DFT results

Mo(C2H5)I3* → MoI3* + C2H5* on Mo(110) by harmonic transition-state theory on optB88-vdW//rev-vdW-DF2 (remark: the same calculation in rev-vdW-DF2 missed its lab check on barriers; a bond is so stretched that an adsorbate may be little more than its pieces; the barrier may be too low, as DFT didn't follow the whole path) => log10 of the reverse rate constant in s⁻¹ at 300 °C, per site at unit coverages 6.6
loss of one I atom from adsorbed AlI2 to the Al/Co-terminated CoAl(110) surface, leaving AlI* and I* by harmonic transition-state theory on rev-vdW-DF2 (remark: this method missed its lab check on barriers) => log10 of the reverse rate constant in s⁻¹ at 300 °C, per site at unit coverages 9.7
*CH3C(O)CHCC → *CH2C(O)CHCC + *H on CoSi2(111) (Si-terminated) by harmonic transition-state theory on rev-vdW-DF2 (remark: this method missed its lab check on barriers) => log10 of the reverse rate constant in s⁻¹ at 300 °C, per site at unit coverages 6.8
Mo(NH3)I* → Mo(NH2)I* + H* on the Mo/N-terminated β-Mo2N(001) surface by harmonic transition-state theory on RPBE//rev-vdW-DF2 (remark: the program warned about an electronic state) => log10 of the reverse rate constant in s⁻¹ at 300 °C, per site at unit coverages -1.5
*C2H5 → *CH3 + *CH2 on the Si-terminated (10-12) facet of TaSi2 by harmonic transition-state theory on r²SCAN+rVV10//rev-vdW-DF2 (remark: the same calculation in rev-vdW-DF2 missed its lab check on barriers; the surface itself rearranges) => log10 of the reverse rate constant in s⁻¹ at 300 °C, per site at unit coverages -4.7
the reaction CNH* → NH* + C* on Rh(111) precovered with 4.0 C per nm², 1.01 nm² cell by harmonic transition-state theory on rev-vdW-DF2 (remark: this method missed its lab check on clean surfaces' barriers; the layer rearranges into a higher form than its reference, and a lower one may exist; the barrier may be too high, as the path starts above the reactants' lowest state) => log10 of the reverse rate constant in s⁻¹ at 300 °C, per site at unit coverages -0.4
carbon-depositing step CH2C* → CH2* + C* on mixed nickel/silicon-terminated NiSi(111) by harmonic transition-state theory on RPBE//rev-vdW-DF2 (remark: the surface itself rearranges; the saddle has no imaginary mode on a rigid slab) => log10 of the reverse rate constant in s⁻¹ at 300 °C, per site at unit coverages -3.0
reaction cyclo[CH(SiI3)CHCHCHCH]* → cyclo[CH(SiI2)CHCHCHCH]* + I* on Si-terminated hexagonal MoSi2(10-11) by harmonic transition-state theory on r²SCAN+rVV10//rev-vdW-DF2 (remark: the same calculation in rev-vdW-DF2 missed its lab check on barriers; the surface itself rearranges) => log10 of the reverse rate constant in s⁻¹ at 300 °C, per site at unit coverages -4.0
the reaction AlH2Cl* → AlHCl* + H* on Al-terminated γ-TiAl(110) by harmonic transition-state theory on optB88-vdW//rev-vdW-DF2 (remark: the same calculation in rev-vdW-DF2 missed its lab check on barriers) => log10 of the reverse rate constant in s⁻¹ at 300 °C, per site at unit coverages 9.1, log10 of the probability of reaction per surface impingement from the gas at 300 °C 0.0
loss of one H atom from adsorbed CH3CH2CH2CH3 to the Co/Si-terminated CoSi(100) surface, leaving CH3CH2CH2CH2* and H* by harmonic transition-state theory on RPBE//rev-vdW-DF2 (remark: the barrier may be too low, as DFT didn't follow the whole path) => log10 of the reverse rate constant in s⁻¹ at 300 °C, per site at unit coverages 9.2, log10 of the probability of reaction per surface impingement from the gas at 300 °C -12.6
reaction Ti(N(CH3)2)4* → Ti(CH3NCH2)(N(CH3)2)3* + H* on Si-terminated C49-TiSi2(021) (axes a < c < b) by harmonic transition-state theory on RPBE//rev-vdW-DF2 => log10 of the reverse rate constant in s⁻¹ at 300 °C, per site at unit coverages 0.1, log10 of the probability of reaction per surface impingement from the gas at 300 °C -26.7
Al(CH3)3Cl* + Cu* → Al(CH3)2Cl* + Cu(CH3)* on Al-terminated θ-CuAl2(001) by harmonic transition-state theory on RPBE//rev-vdW-DF2 (remark: the saddle is only one stage's, and another may be higher; DFT didn't follow the whole path) => log10 of the reverse rate constant in s⁻¹ at 300 °C, per site at unit coverages 6.0